Calculated properties

* monoclinic Al2 Na7 Sb5 (#11): r2SCAN+rVV10 rigidity modulus 17.8 GPa, E-modulus 44.6 GPa, Poisson ratio (ν) 0.25, density ρ 3.67 g cm⁻³, hydrostatic bulk modulus 29.8 GPa, universal anisotropy index A^U 0.30 [measured: Al2 Na7 Sb5 (monoclinic): density 3.6 g/cm³ (calculated from X-ray cell)]
* tetragonal C8H16Cu4I4S4 (#85): r2SCAN+rVV10 rigidity modulus 9.4 GPa, E-modulus 23.3 GPa, Poisson ratio (ν) 0.24, density ρ 3.33 g cm⁻³, hydrostatic bulk modulus 14.7 GPa, universal anisotropy index A^U 0.71
* orthorhombic Co1 Pt3 (#65): r²SCAN rigidity modulus 98.9 GPa, E-modulus 262 GPa, Poisson ratio (ν) 0.32, density ρ 18.4 g cm⁻³, hydrostatic bulk modulus 245 GPa, universal anisotropy index A^U 0.35
* tetragonal Pd4 Si3 Sr2 Zn1 (#115): r²SCAN rigidity modulus 32.7 GPa, E-modulus 88.6 GPa, Poisson ratio (ν) 0.36, density ρ 6.65 g cm⁻³, hydrostatic bulk modulus 102 GPa, universal anisotropy index A^U 0.87
* tetragonal Al8 Mn4 Zr1 (#139): r²SCAN rigidity modulus 81.6 GPa, E-modulus 197 GPa, Poisson ratio (ν) 0.20, density ρ 4.51 g cm⁻³, hydrostatic bulk modulus 111 GPa, universal anisotropy index A^U 0.16
* ScAgSn2 (P4/mmm): r²SCAN rigidity modulus 20.0 GPa, E-modulus 55.1 GPa, Poisson ratio (ν) 0.38, density ρ 7.50 g cm⁻³, hydrostatic bulk modulus 75.8 GPa, universal anisotropy index A^U 1.2
* trigonal In1 Pd3 Zr2 (#164): r²SCAN rigidity modulus 35.7 GPa, E-modulus 98.8 GPa, Poisson ratio (ν) 0.38, density ρ 9.33 g cm⁻³, hydrostatic bulk modulus 139 GPa, universal anisotropy index A^U 0.62
* monoclinic Am1 Cr1 O6 (#5): r2SCAN+rVV10 rigidity modulus 23.0 GPa, E-modulus 56.6 GPa, Poisson ratio (ν) 0.23, density ρ 5.97 g cm⁻³, hydrostatic bulk modulus 20.5 GPa, universal anisotropy index A^U 3.9